Computed values

amorphous Si₃N₄ with surface densities of 4.3 NH₂ and 4.3 NH per nm², reaction [CHO2]* + MoCl5 → Cl* + [CHO2]MoCl4 at a full inhibitor layer of HCOOH (bound by HCOOH + NH2* → CHO2* + NH3; 4.3 per nm²), 1.16 nm² supercell, gas pressure 10 Pa; transition-state theory on r2SCAN+rVV10 (remark: not checked against measurements; its edge-sharing tetrahedra may be unusually reactive; one patch of a glass that a learned potential made; the slab has a lower form; with estimated vibrations); lg(r_net / s⁻¹) per site, competing pathways excluded, T = 250 °C -11.9; lg(r_net / s⁻¹) per site, competing pathways excluded, T = 400 °C -9.4; lg(r_net / s⁻¹) per site, competing pathways excluded, T = 550 °C -7.8
tetragonal Al₃Hf in I4/mmm, No. 139, substitutional Al on the Hf sublattice paired with a single Hf vacancy, D0₂₂ phase; RPBE + transition-state theory with r2SCAN vibrations (remark: the same calculation in r2SCAN missed its lab check on diffusion in compounds; its lowest form is 2 × Hf vacancy plus Al interstitial; an unusually large prefactor, for which the harmonic approximation is untested); log10 D_d ∥ c (defect diffusivity in cm²/s, T = 300 °C) -36.7
pristine monoclinic ZrO₂(1̄11), ligand transfer O* + CCl4 → O-CCl3* + Cl*, which hands Cl to a top Zr atom (originally bonded to 6 O), in-plane supercell area: 1.33 nm2; r2SCAN+rVV10 (remark: not checked against measurements); initial-state adsorption energy E_ads (negative values indicate binding) -0.81 eV
CH₃C(N)(O)N on Cu(111); rev-vdW-DF2 (remark: this method missed its lab check); E_f (vs. CH₄(g), NH₃(g), H₂O(g), H₂(g)) 6.01 eV
In-Ga-Zn oxide (amorphous, 3:1:1 metal atomic ratio), Zn atom (with a share of the trapped electrons; neighbours O at 1.95, 1.99 and 2.11 Å; nearest metal Ga at 2.34 Å; 3.88 Å from the defect) at interstitial H (charge -1; as a hydroxyl; nearest metals Zn at 2.3 Å, Zn at 2.4 Å, Ga at 2.5 Å, Ga at 2.6 Å and In at 2.6 Å); DFT-r2SCAN (remark: such values missed their lab check; a learned potential made the glass; it may ionize in a larger cell; metals trap two of the electrons, and in HSE06 such forms are almost never as stable as charge +1); ⁶⁷Zn C_Q 20.8 MHz; η (EFG) 0.75
an extra O atom in amorphous Ti37Al27C36, mean over cells; DFT-r2SCAN (remark: not checked against measurements; the glass itself settled at a site, which makes this unsure; a site's energy may be too low, if the glass itself settled; a most stable site has a host atom moved to another place, and a lower one may have been missed; a learned potential made the glass); zero-point correction to the solution energy at the most stable site (from triplet O2 gas) 0.04 eV; zero-point correction to the activation energy of diffusion -0.02 eV
clean Ru(0001), reacted GaMe3 (split into CH3Ga (on Ru) and 2 × CH3 (on Ru)), adsorbed at an areal density of 0.99/nm²; r2SCAN on r2SCAN+rVV10 geometries (remark: other products may be lower); Φ (with adsorbate) 4.18 eV
rhombohedral Zr₃Pd₄ in R3̄, No. 148, crystal structure from r2SCAN; LAK + Boltzmann transport with a constant relaxation time (remark: the same calculation in r2SCAN missed its lab check on Hall coefficients for a constant mean free path; a component's sign depends on the scattering that is assumed); normal Hall coefficient at 295 K (low field along a, negative for n-type conduction) 2.72 ×10⁻¹⁰ m³/C; ordinary Hall coefficient R_0 in the low-field limit (T = 295 K, H ∥ c, negative for electrons) -1.92 ×10⁻¹⁰ m³/C; direction-averaged ordinary low-field Hall coefficient R_H at 295 K (negative for electrons) 1.18 ×10⁻¹⁰ m³/C
gas-phase dissociative ionization e⁻ + Ga(CH2tBu)Cl2 → Ga(CH2tBu)Cl + Cl⁺ + 2 e⁻; r2SCAN-D4//ωB97X-D3(BJ) (remark: not checked against measurements); 0 K thermochemical limit for the reaction 17.34 eV
gaseous Hf(NEt2), name: (diethylamido)hafnium; PBE0-D3(BJ)//ωB97X-D3(BJ) (remark: not checked against measurements); vertical IP 5.88 eV; AIE 5.72 eV
substitutional Cl on the O site in amorphous In-Zn-O (In:Zn = 1:3), O site originally coordinated by three Zn at 1.95, 1.98 and 2.01 Å and one In at 2.22 Å; DD-PBE0 (remark: a learned potential made the glass; not checked against measurements; one site in one model); ΔE_rxn of O vacancy filling (½Cl₂ reference, charge 0 → +1, E_F = E_C, negative when favored) -1.82 eV; ΔE_rxn of O vacancy filling (½Cl₂ reference, charge +2 → +1, E_F = E_C, negative when favored) -3.39 eV
gaseous MnO, name: manganese monoxide; ωB97X-D3(BJ); interatomic distance d(Mn-O) 1.617 Å
isolated Ni atom on defective free-standing ML 1T-PtSe₂ (one V_Se, upper Se sublayer), where the adatom comes to rest after approaching the upper face; r2SCAN+rVV10; Bader charge of Ni 0.38 e; m_Hirshfeld(Ni) 0.44 μ_B; net spin moment 0 μ_B; d_min(Ni–Pt) 2.41 Å
wurtzite GaN in P63mc, Ni on Ga's site, neutral, 3 unpaired electrons, 1e20 defects/cm³; r2SCAN + T-matrix and Boltzmann transport (remark: this method missed its lab check; leaves out scattering by the defect's spin or reorientation); mean rate of pure mass-difference scattering of phonons by defects at 1 THz 0.0011 ns⁻¹; mean rate of pure mass-difference scattering of phonons by defects at 1.5 THz 0.0059 ns⁻¹; mean rate of pure mass-difference scattering of phonons by defects at 2 THz 0.019 ns⁻¹; mean rate of pure mass-difference scattering of phonons by defects at 3 THz 0.12 ns⁻¹; mean rate of pure mass-difference scattering of phonons by defects at 4 THz 0.58 ns⁻¹; mean rate of pure mass-difference scattering of phonons by defects at 6 THz 3.9 ns⁻¹
Br–Tl pair (neutral atoms, isolated), lowest electronic state found, unrestricted calculation; scalar-relativistic LDA (remark: unlike r2SCAN's); net number of unpaired spins at a separation of 0.45 Å 2; net number of unpaired spins at a separation of 0.5 Å 2; net number of unpaired spins at a separation of 0.6 Å 0.00; net number of unpaired spins at a separation of 0.7 Å 0.00
a-SiO₂ (4.1 OH/nm²), reaction O-H* + InMe3 → O-InMe2* + CH4 (InMe3 = trimethylindium), 1.45 nm² supercell, gas pressure 10 Pa; transition-state theory on ωB97M-V//r2SCAN+rVV10 (remark: not checked against measurements; one patch of a glass that a learned potential made; the slab has a lower form); Arrhenius activation energy of the gaseous product's desorption step, 250 °C 0.07 eV; log10 k_des (k_des in s⁻¹) for the gaseous product at 250 °C 12.5
the gas-phase dissociative ionization e⁻ + MoF2(NH2) → MoF(NH2)⁺ + F + 2 e⁻; PBE0-D3(BJ)//ωB97X-D3(BJ) (remark: not checked against measurements); 0 K thermochemical limit for the reaction 13.11 eV
monatomic hydrogen adsorbed on the (111) facet of NiSi terminated by both Ni and Si after adsorption of 7.8 silicon atoms per square nanometer, periodic surface cell of 1.16 square nanometres; optB88-vdW//rev-vdW-DF2 (remark: the same calculation in rev-vdW-DF2 missed its lab check on clean surfaces; the surface itself rearranges); ΔE_form, H₂(g) reference -0.35 eV; ΔE_ads relative to the clean surface (positive = weaker adsorption) 0.27 eV
glassy Al₂O₃, reaction Al-O + H2O → Al-OH + H-O of one molecule with one Al-O bond, one typical bond, r = 1.78 Å, θ(Al–O–Al) = 129°/136° to it, nearest neighbors of attacked Al: 5 O, of leaving O: 3 Al; r2SCAN on r2SCAN+rVV10 geometries (remark: not checked against measurements; a learned potential made the glass; other bonds change too; the search is unsure in glasses with a metal); energy of the molecular precursor state relative to the gas-phase molecule plus the empty glass 0.35 eV
CHCHCCHCH adsorbate on PtSi(011) with Si termination, indexed with axes b < a < c; r2SCAN+rVV10//rev-vdW-DF2 (remark: the same calculation in rev-vdW-DF2 missed its lab check); formation energy w.r.t. CH₄(g) + H₂(g) 6.17 eV
gaseous InMe(OAc)⁻, singlet, anion of: (acetato)(methyl)indium; ωB97X-D3(BJ); In–C distance (center to ligand) 2.269 Å; distance from the In centre to the nearest ligand O atom 2.536 Å; maximum In–O distance (central atom to ligand) 2.548 Å; smallest C–In–O valence angle 87 deg; maximum C-In-O angle 89 deg; bond angle ∠(O–In–O) 52 deg
gaseous MoOF; PBE0-D3(BJ); total dipole moment 1.38 D; HOMO energy -6.40 eV; computed H-L gap 3.68 eV; zero-point energy 11.2 kJ/mol; S°(298 K) 289 J/(mol K)
amorphous In-Ga-Zn oxide (In:Ga:Zn = 4:1:1), O atom (bonded to 4 In; 2.56 Å from the defect) at interstitial H (charge -1; as H on metal; nearest metals In at 1.8 Å, In at 2.0 Å, In at 2.4 Å, In at 3.2 Å and In at 3.6 Å); LAK on r2SCAN geometries (remark: such values missed their lab check; a learned potential made the glass; the structure isn't a minimum in HSE06; usually not the lowest form at this charge; includes a lasting rearrangement of the glass); ¹⁷O quadrupole coupling constant (C_Q) -1.24 MHz
gaseous SiCl2(PMe3), name: dichloro(trimethylphosphine)silicon; binary-encounter-Bethe (BEB) theory on Hartree-Fock orbitals with an ωB97M-V threshold (remark: not checked against measurements); peak electron-impact total ionization cross section (TICS) 21.6 Å²; incident electron energy at maximum ionization cross section 68 eV
first intermediate in the aqueous cleavage of the Si-N bond of Si(OH)3-N(SiH3)2 (a cluster model of silicon nitride) by NH2OH (by its O), 3 further explicit waters, etchant at 1 mol/L, associative path; at this point: adduct; ωB97M-V/SMD//B3LYP-D4; Si-N Wiberg bond order (bond to the leaving group) 0.70; net atomic charge of the silicon centre from intrinsic atomic orbitals 1.81 e; leaving-nitrogen IAO charge -1.33 e
trivalent silicon center (three Si-Si back bonds) plus added fluorine near the (001) Si/HfO₂ boundary, distance from interface 1 0.6 Å, within Si, upper (001) face adjoining HfO₂; DFT-HSE06 (remark: one site in one model; shallow levels aren't counted; a lower structure may be missing); single stable charge state over the full range of E_F in the Si gap 0.00 e
nickel disilicide (NiSi₂), densely packed, square-faceted A step on the (111) facet, CaF2-type, no reconstruction, vicinal (223) with 15.4 Å wide terraces ending in a complete Si-Ni-Si trilayer, step one trilayer high, 2nd-lowest-energy edge (PBEsol, mid-range μ), minimum edge CN = 5 on Si, +1 Si per period vs. bulk plus terraces; DFT-PBEsol (remark: the same calculation in r2SCAN+rVV10 missed its lab check); ledge energy per edge period with μ at the mean of its pure-element bounds 941 meV; step energy per unit length at chemical potentials midway between the pure-element limits 246.8 meV/Å; E_step per period (Ni-rich, μ_Ni = μ of pure Ni) 1279 meV; E_step per period (Si-rich, μ_Si = μ of pure Si) 603 meV
bare TiN(100), dicarbonyl(methylcyclopentadienyl)(nitrosyl)molybdenum adsorbed on a full inhibitor layer of acetic acid (bound by AcOH → C2H3O2* + ½ H2; 5.6 per nm²), 1.78 nm² cell; optB88-vdW//r2SCAN+rVV10 (remark: not checked against measurements); molecular adsorption energy (negative if bound) -0.61 eV
aqueous-phase [Ti(SO₄)₂(H₂O)₄], pentagonal bipyramidal, singlet, ligand bound by 3 sulfuryl O; ligand, in any protonation state: sulfate; ωB97M-V/SMD//B3LYP-D4 with no outer waters; net atomic charge of titanium from intrinsic atomic orbitals 1.52 e; mean IAO group charge of a coordinated SO₄ unit -1.20 e; average intrinsic atomic orbital (IAO) charge per coordinated water molecule 0.22 e; partial charge on the most positive H atom from intrinsic atomic orbital analysis 0.454 e
magnesium aluminate spinel, Fe dopant on a Mg site (Fe_Mg); r2SCAN with HSE06 band edges (remark: the carriers may be the host's own; a charge may not be stable; this method missed its lab check); highest stable charge state 2 e
elementary step C₆H₆* + O* → cyclo-CCHCHCHCHCH* + OH* over Ir(111); optB88-vdW//rev-vdW-DF2 (remark: the same calculation in rev-vdW-DF2 missed its lab check); activation energy relative to the separately adsorbed reactants 1.89 eV
gas-phase protolysis Cu(dmap)2 + HCl → Cu(dmap)Cl + Hdmap, Hdmap: 1-dimethylamino-2-propanol, dmap: 1-dimethylamino-2-propoxide; PBE0-D3(BJ)//ωB97X-D3(BJ) (remark: the same calculation in ωB97M-V missed its lab check on transition metals' reaction enthalpies); heat of reaction ΔH at 298 K -17.5 kJ/mol